First-principles data

We ran hybrid DFT (HSE06) on a V_Zr^{×} center (next to 3 C and 3 N) in Zr2Hf3C2N3 [Cm, #8] (30-atom cell) and found that its N(E) within ~0.4 eV of EF is 0.176 states/eV per atom.
We ran DFT (r2SCAN) on ZnRuCa [C2/m, #12] and found that its N(E) within ~0.4 eV of EF is 0.574 states/eV per atom.
When a neutral N vacancy (next to 5 Hf and 1 Ti) in Hf6TiN7 [R-3] (28-atom cell) is calculated with DFT (PBEsol), the N(E) within ~0.4 eV of EF is 0.355 states/eV per atom.
We ran r2SCAN+rVV10 on Pt5Se6Te4 [P-1] and found that its N(E) within ~0.4 eV of EF is 0.320 states/eV per atom.
We ran DFT (PBEsol) on a Pd_Ge^{×} center (next to 3 Nb and 6 Pd) in PdNbGe [P-62m, #189] (27-atom cell) and found that its N(E) within ~0.4 eV of EF is 0.655 states/eV per atom.
We ran DFT (r2SCAN) on a Ni_V center in L12 Co3V (1 in 8) (remark: doubtful) and found that its N(E) within ~0.4 eV of EF is 0.788 states/eV per atom, its spin polarization ratio near the Fermi energy is -83.90 %, its total spin moment ms of the cell is 19.1 μ_B and its maximum spin magnetic moment on a single atom is 1.409 μ_B.
We ran BEEF-vdW on a Zn_Ag center (13-fold site) in Cu3Ag2 [P4/nmm, #129] (1 in 16) and found that its N(E) within ~0.4 eV of EF is 0.302 states/eV per atom.
We ran optPBE-vdW on a neutral Te vacancy in Ni2InTe [Pbcm] (32-atom cell) and found that its N(E) within ~0.4 eV of EF is 0.596 states/eV per atom.